Formula	Symmetry	Case	Theory	Remark	Mean electron effective mass [electron masses]
monoclinic GeSi3O8	C2, monoclinic	ε_biax = +2% in the (001) plane	RPBE	-	1.01
GeSiO4	P-6m2	-	PBE	-	0.53
monoclinic YScInN3	Cm, monoclinic	-	PBEsol	-	0.36
Ba2LiScO4	P4/mmm	-1% biaxial strain in the (001) plane	PBEsol	-	0.51
monoclinic SnSi5C6	C2, monoclinic	-	PBEsol	-	0.29
MoSSe	-	sheet, +0.8% uniaxial strain in its plane, at right angles to a shortest lattice vector	PBE	-	0.51
monoclinic Cu3In2ScO6	C2/m, monoclinic	-	PBEsol	-	0.59
rhombohedral MoAsF	R3m, rhombohedral	-	r2SCAN	-	0.83
cubic ZrCoAs	F-43m, cubic	-	WC	-	2.34
HfSe2	-	atomically thin sheet	PBEsol	-	0.30
orthorhombic Zr2TiSiO8	Cmmm, orthorhombic	-2% uniaxial strain parallel to [100]	PBE	doubtful	1.72
trigonal MgZn7O8	P3m1, trigonal	ε_biax = -2% in the (0001) plane	PBEsol	-	0.17
orthorhombic HfSn3O8	Cmmm, orthorhombic	-	GLLB-SC	-	0.33
monoclinic Ga4ScAlN6	Cm, monoclinic	-	r2SCAN	-	0.23
tetragonal Ba2SnTiO6	P4/mmm, tetragonal	ε_biax = +1% in the (110) plane	r2SCAN	doubtful	0.73
rhombohedral LaYAl2O6	R32, rhombohedral	-	PBE	-	1.31
trigonal GeSi15	P3m1, trigonal	-	GFN1-xTB (tight binding)	doubtful: the gap is so narrow that the bands may be inverted	0.32
InGaSe2	P-3m1	-	PBE+D3(BJ)	-	0.08
tetragonal CdHgI4	P-4m2, tetragonal	-	r2SCAN+rVV10	-	0.26
monoclinic ZrSi2N4	P21/m, monoclinic	-	PBEsol	doubtful	1.56
monoclinic AlNbO4	C2/m, monoclinic	ε_biax = +4.5% in the (100) plane	LDA	doubtful	1.29
monoclinic CdMn2ZnTe4	Cm, monoclinic	-	PBE+U	-	0.10
perovskite HgTiO3	R-3c, rhombohedral	+2% uniaxial strain parallel to [1-100]	mBJ	-	0.63
trigonal Ca2SbI	P3m1, trigonal	-	PBEsol	-	0.66
rhombohedral La2GeBr2	R-3m, rhombohedral	-	r2SCAN+D3(BJ)	-	0.43
Zn2STe	P-4m2	-	PBEsol	-	0.12
trigonal Ga4Se3S	P3m1, trigonal	-	PBE+D3(BJ)	-	0.14
tetragonal Ca2TiZrO6	P4/mmm, tetragonal	-	r2SCAN+rVV10	-	0.64
NaInCl4	R-3m	-	PBEsol+D3(BJ)	-	0.43
InScO3	R32	+1.5% shear strain between [1-100] and [0001]	PBEsol	-	0.34
theta-Al2O3	C2/m, monoclinic	under an applied pressure of 10 GPa	optB88-vdW	-	0.40
monoclinic Cd2SeTe	Cm, monoclinic	biaxially strained by +2% in the (001) plane, cell otherwise fixed	PBEsol	doubtful: the gap is so narrow that the bands may be inverted	0.04